PBEsol ΔSCF on r²SCAN+rVV10 geometries gives a Cl atom (bonded to 2 La of the surface; accepting an H bond from O) of reacted HCl (split into Cl (on La) and H (on O)) on bare hexagonal La2O3(0001) (coverage 0.83 per nm²) (remark: not checked against measurements; other products may be lower; a little less sure, as it converged slowly) a Cl 2p3/2 BE shift (reference: Cl attached to H in HCl vapor) of -4.82 eV.

HSE06 on r²SCAN geometries gives an O atom (bonded to 2 In and 2 Ga; 2.45 Å from the defect) at interstitial H (charge -1; as H on metal; nearest metals In at 1.8 Å, In at 2.0 Å, Ga at 2.8 Å, Ga at 2.8 Å and In at 3.2 Å) in amorphous indium gallium oxide with an atomic In:Ga ratio of 1:5 (remark: such values missed their lab check; a learned potential made the glass; usually not the lowest form at this charge; includes a lasting rearrangement of the glass) a nuclear quadrupole coupling constant C_Q of ¹⁷O of 4.67 MHz.

ωB97M-V//ωB97X-D3(BJ) gives the gas-phase protolysis Co(tmeda)Cl2 + CH3CH(CH3)OH → Co(CH3CH(CH3)O)(tmeda)Cl + HCl (tmeda: tetramethylethylenediamine) (remark: this method missed its lab check on transition metals' reaction enthalpies) a heat of reaction ΔH at 298 K of 87.9 kJ/mol, a reaction Gibbs free energy (T = 100 °C, p = 1 bar) of 102.1 kJ/mol, a reaction Gibbs free energy (T = 200 °C, p = 1 bar) of 106.5 kJ/mol, a reaction Gibbs free energy (T = 300 °C, p = 1 bar) of 111.0 kJ/mol and a reaction Gibbs free energy (T = 400 °C, p = 1 bar) of 115.5 kJ/mol.

r²SCAN+rVV10 gives HF/Si(111)-(2×2) (adatoms plus rest atoms) at 5.9 HF nm⁻², from the clean surface (1.53 nm² slab cell) (remark: a rebuilt layer, which a real surface needn't reach; from a provisional projection) a mean H-Si ICOHP for added H bonded to 1 Si of -6.04 eV and a mean hydrogen–silicon bond order (ICOBI) for added hydrogen bound to 1 Si of 0.94.

r²SCAN+rVV10 gives wurtzite AlN alloyed with Ca and Ge at 25% and 25% of the cation sites, respectively (unstressed, disorder represented by a single Al24Ca12Ge12N48 quasirandom cell) an average Bader charge of Ca of 1.45 e.

HSE06 predicts that Te on Se's site in rhombohedral Bi2Se3 in R-3m (on the 6c site with 3 Bi neighbours at a mean 2.85 Å) (remark: this method missed its lab check) has a sole stable charge state of 0.00 e.

r²SCAN predicts that an O atom (bonded to 1 In and 2 Ga; 3.05 Å from the defect) at an O vacancy (charge 0; the missing O was bonded to 1 In and 2 Ga; nearest metals Ga at 1.6 Å, Ga at 1.6 Å, In at 2.3 Å, Ga at 3.5 Å and Ga at 3.8 Å) in non-crystalline In–Ga–Zn oxide with [In]:[Ga]:[Zn] = 2:3:1 (remark: not checked against measurements; a learned potential made the glass; with the core hole its sign may differ) has an initial-state O 1s binding energy relative to the average for oxygen in the defect-free film of 0.10 eV and an initial-state O 1s core-level binding energy shift relative to the same atom in the defect-free structure of -0.16 eV.

r²SCAN molecular dynamics predicts that one impact of a neutral 35 eV Ar atom on GaN(0001) covered with ¾ Cl per top-layer Ga (θ_i = 0°, b = 1.42 Å from Cl at +1.8 Å and 0.16 Å from Ga at −0.1 Å relative to the top, T_slab = 0 K) (remark: not checked against measurements; one trajectory, not a mean) has a polar exit angle θ_f of scattered Ar, measured from the normal of 23 degrees, an angle between the incoming and outgoing velocity vectors of the reflected argon of 157 degrees and an exit angle of the Cl ejected from the front (from the normal) of 44 degrees.

ωB97M-V/SMD//B3LYP-D4 gives the aqueous cleavage of the Ti-O bond of Ti(OH)3-OTi(OH)3 (a cluster model of TiO2) by HF (3 further explicit waters, etchant at 1 mol/L, a path on which the metal first binds the new group) (remark: this method missed its lab check; includes the metal's uptake of water; the metal may hold too few waters; forms with a further bridge, which can be much lower, were left out) a ΔG of the reactant complex vs. separated reactants (25 °C) of -7.7 kJ/mol, a Gibbs free energy of the first transition state (Ti-F bond formation and H transfer) relative to the separated reactants at 25 °C of 6.5 kJ/mol, a G(intermediate) − G(separated reactants) at 25 °C (bond intact, new non-aqua ligand on the metal) of -42.9 kJ/mol, a ΔG‡(TS2) with respect to the separated reactants for Ti–O bond scission at 25 °C of 1.6 kJ/mol and a relative Gibbs energy of the post-reaction complex (25 °C, separated reactants as zero) of -4.6 kJ/mol.

RPBE//r²SCAN+rVV10 gives the reaction B(CH3)3(g) → B(CH3)2* + CH3* (dissociative adsorption; the two halves go to the two atoms of one dimer) at whichever two nearby dimer atoms give the lowest path (bare Ge and bare Ge) on 2×1 reconstruction of the clean Ge(001) surface (in-plane supercell area 2.56 nm²) (remark: r2SCAN+rVV10 missed its lab check on barriers) an activation energy from the adsorbed state of 0.79 eV, an energy of the transition state above the separated reactants of 1.04 eV, a barrier for the reverse reaction of 1.33 eV and an effective energy barrier (largest climb from any state to any later state on the path) of 1.04 eV.

rev-vdW-DF2 predicts that the reaction Ir(EtCp)(cod)* + O* → Ir(cyclo[C(CH2CH2)CHCHCHCH])(cod)* + OH* on Ir(100) (cod: 1,5-cyclooctadiene) (remark: this method missed its lab check; a lower path, on which other bonds change too, may exist) has an activation energy relative to the separately adsorbed reactants of 0.93 eV.

RPBE on rescaled r²SCAN geometries gives S bound to a monovacancy in cubic tantalum (Ta) in Im-3m (remark: not checked against measurements) a base-10 logarithm of the number of vacancies per host atom needed to bind half of the sulfur atoms at 100 °C of -35.4, a base-10 logarithm of the number of vacancies per host atom needed to bind half of the sulfur atoms at 400 °C of -20.1 and a base-10 logarithm of the number of vacancies per host atom needed to bind half of the sulfur atoms at 800 °C of -13.1.

r²SCAN predicts that Li migration by the interstitial mechanism in MoN in Pnma (axes b < c < a) has a net Bader charge of the Li atom in the transition state of 0.80 e, a μ(Li) at the transition state of 0 μ_B, a saddle-point relaxation volume of 10.6 Å3, a closest Li-N contact in the saddle-point configuration of 1.73 Å and a closest Li-Mo contact in the saddle-point configuration of 1.97 Å.

PBEsol ΔSCF on r²SCAN geometries gives a Mo atom (bonded to 1 O at 2.15 Å and 10 Mo at 2.56 to 3.19 Å; 2.2 Å from the defect's centre; in the electrode's outer plane) at an O vacancy (1.7 Å into the monoclinic HfO2(010) from the electrode's outer plane) in a stack of (010)-oriented monoclinic HfO2 between (110)-oriented molybdenum electrodes with an additional 5.6 oxygen atoms per square nanometre (remark: atoms' shifts narrowly missed their lab check; one small model of the interface) a Mo 3d5/2 CEBE (zero at E_F, scale calibrated to one measured line) of 227.97 eV, a ΔE_B(Mo 3d) relative to the electrode-interior average without the defect of -0.21 eV, an initial-state contribution to the Mo 3d core-level shift relative to the mean line position inside the electrode without the defect of -0.09 eV and a screening term of ΔBE(Mo 3d) vs. avg. BE inside the electrode without the defect of -0.12 eV.

r²SCAN on HSE06 geometries gives the Ta_Hf–Sc_Hf pair in orthorhombic hafnium oxide (HfO2) in Pca21 (charge -1, spin 1/2, about C1 symmetry, nucleus: Hf with 7 O at 2.01 to 2.25 Å, 3.9 Å from the atom with the most spin) (remark: the electron may be partly the host's own) an integrated spin magnetization in the atom's Voronoi volume of 0.007 electrons.

r²SCAN + harmonic transition-state theory predicts that N diffusing interstitially in orthorhombic titanium disilicide (TiSi2) in Cmcm (NH3/H2 atmosphere with 1 bar of each gas, along the fastest direction [001], extrapolated from the dilute regime assuming no compound forms) (remark: not checked against measurements; an unconverged hop may be higher) has a log10 permeability in atoms/(m·s) at 100 °C of -15.5, a log10 permeability in atoms/(m·s) at 400 °C of 1.9 and a log10 permeability in atoms/(m·s) at 800 °C of 10.2.

RPBE//r²SCAN+rVV10 gives the etch step (*O)SiF3 + HCl(g) + NH3(g) → *OH + NH3(g) + SiClF3(g) (HCl breaking the last Si-O back bond, with NH3 as the proton's relay; once the site has reacted with 2 HF) on amorphous SiO2 surface bearing 4.1 OH per square nanometer (at the Si atom initially coordinated to three F at 1.56, 1.57 and 1.57 Å and one O at 1.60 Å, breaking the 1.60 Å bond, 1.45 nm² supercell) (remark: not checked against measurements; one patch of a glass that a learned potential made; one site of one small amorphous model; the surface is metastable, as it has a lower form) a relative energy of the separated products (separated reactants = 0) of -0.02 eV.

ωB97M-V/SMD//B3LYP-D4 with 12 explicit outer waters predicts that the 2-electron reduction of aqueous [TeO2F3(OH)]²⁻, with uptake of 2 H⁺, to [TeOF3(OH)]²⁻ and H2O (remark: the method's mean absolute error on like measurements is 0.19 V) has a standard redox potential (vs. SHE) of 1.11 V.

HSE06 on r²SCAN geometries gives the 4H polytype of SiC (P6₃mc) in which magnesium occupies 1.56% of the silicon sites (7.6×10²⁰ dopants per cm³) (periodically repeated neutral dopants, k site coordinated by 4 C, r2SCAN lattice constants of the pristine host, site symmetry 3m, no SOC) (remark: not checked against measurements; another form is close in energy, and other methods may prefer it) a total spin moment per impurity of 2 μ_B, a local spin moment m_Mg of 0.05 μ_B and a magnetic moment on the neighbours of Mg of 0.71 μ_B.

r²SCAN gives hexagonal pentatitanium trisilicide (Ti5Si3) in P63/mcm (Mn5Si3-type phase, stretched in the [10-10] direction under uniaxial stress conditions) an elastic modulus E in the small-strain limit of 251 GPa.

r²SCAN predicts that an O atom (bonded to 3 Ga; 3.44 Å from the defect) at an O vacancy (charge +2; the missing O was bonded to 2 Ga and 1 Zn; nearest metals Ga at 1.8 Å, Zn at 2.4 Å, Ga at 2.5 Å, Ga at 3.2 Å and Ga at 3.5 Å) in amorphous Ga-Zn oxide (Ga:Zn = 5:1) (remark: such values missed their lab check; a learned potential made the glass) has a nuclear quadrupole coupling constant C_Q of ¹⁷O of 4.77 MHz and an EFG asymmetry parameter η of 0.46.

r²SCAN+rVV10//rev-vdW-DF2 predicts that CHCHCCHCHC* → CHCHCCH* + CHC* on Rh(100) (remark: not checked against measurements) has an energy of reaction with all species adsorbed separately of -0.25 eV.

r²SCAN on HSE06 geometries gives Ge on Zr's site next to a vacancy of O in monoclinic ZrO2 in P21/c (charge +1, spin 1/2, on the O site with 3 Zr at a mean 2.09 Å, about C1 symmetry, nucleus: O with 1 Ge at 1.96 Å and 2 Zr at 2.09 to 2.11 Å, 1.96 Å from the atom with the most spin) (remark: this charge is never the stable one) a C_Q(¹⁷O) of -2.82 MHz and an integrated spin magnetization in the atom's Voronoi volume of 0.114 electrons.

r²SCAN predicts that Ir_i in trigonal tantalum hemicarbide (Ta2C) in P-3m1 has a Bader charge on Ir of -2.03 e, an Ir site moment, m(Ir) of 0 μ_B, an Ω_rel of 20.9 Å3 and a nearest Ir–Ta separation of 2.32 Å.

HISS predicts that an O vacancy with added H and F near the interface of amorphous SiO2 on amorphous InGaZnO4 (6.4 Å into the amorphous InGaZnO4 from interface 1) (remark: one site in one model; not checked against measurements) has an E_b(H + F), free-atom reference, positive if bound, E_F at E_C(amorphous InGaZnO4) of 7.78 eV.

RPBE//r²SCAN+rVV10 predicts that a neutral Al atom on Ge's site in H-passivated Ge(001)-(2×1) (in-plane supercell area 1.28 nm²) (remark: r2SCAN+rVV10 missed its lab check) has a ΔE_seg (L9 → L6), <0 favourable of 0.01 eV and a segregation energy, layer 9 → top layer, referenced to ½ H2 for the H released from that site, negative if favourable of 0.42 eV.

r²SCAN-D4//ωB97X-D3(BJ) gives the product complex of the gas-phase abstraction Rh(EtCp)(CO)2 + F → Rh(cyclo[C(CHCH3)CHCHCHCH])(CO)2 + HF (doublet) (remark: not checked against measurements) a ΔH_298 with respect to the isolated reactants of -243.5 kJ/mol.

rev-vdW-DF2 predicts that Zn(hexafluoroacetylacetonate)* → Zn* + hexafluoroacetylacetonate* on Cu(111) (hfac: hexafluoroacetylacetonate) (remark: this method missed its lab check; only an estimate, as no saddle converged) has a forward barrier E_a,fwd, referenced to the adsorbed reactant of 1.13 eV.

ωB97M-V//r²SCAN+rVV10 predicts that adsorption structure of CF4 on bare, non-hydroxylated β-Si3N4(0001) (non-dissociative adsorption, θ = 0.67 nm⁻²) (remark: not checked against measurements; the surface is metastable, as it has a lower form; at best metastable, as a reacted form is lower in r2SCAN+rVV10) has an adsorption energy (negative if bound) of -0.42 eV.

DD-r²SCAN gives Si on Al's site next to Zn on Al's site in α-Al2O3 in R-3c (in its lowest form at each charge) (remark: the pair may not be bound; not checked against measurements) a P_min (q = -2, E_F at VBM), lowest principal value of the elastic dipole tensor P_ij (P > 0 for expansion) of 9.2 eV, an intermediate principal value of the elastic dipole tensor (positive = expansive) for charge state -2, Fermi level at the VBM of 32.4 eV and a highest principal component of the elastic dipole tensor, P_max (charge state -2, Fermi level at the valence band maximum, positive for expansion of the host) of 36.0 eV.

PBE0-D3(BJ)/SMD//B3LYP-D4 with no outer waters predicts that the aqueous conversion of [Fe(C8H4O4)(H2O)4]⁺ (octahedral, sextet, ligand bound by 2 carboxyl O) to [Fe(C8H5O4)(OH)(H2O)4]⁺ (octahedral, sextet, ligand bound by 1 carboxyl O, protonated at carboxyl O) (balanced by liquid water; ligand, in any protonation state: phthalate) (remark: not checked against measurements) has a standard Gibbs energy change (ΔG°, 25 °C) of 8.0 kJ/mol.

optB86b-vdW gives the ZrSSe/SnS2 heterobilayer (ZrSSe on top, ordered S-Zr-Se from the bottom) under interlayer sliding from AbC AbC to AbC BcA stacking (stacking listed bottom to top, anions in uppercase, layers strained to a common in-plane lattice constant) (remark: not checked against measurements; sensitive to the choice of valence shells) an E_b (AbC AbC) of 21.13 meV/Å², a sliding barrier out of AbC AbC stacking of 25.93 meV per unit cell, an area-normalized sliding barrier from AbC AbC stacking of 2.201 meV/Å², a sliding barrier out of AbC BcA stacking of 6.18 meV per unit cell and a τ_max for interlayer sliding out of AbC AbC stacking of 433 MPa.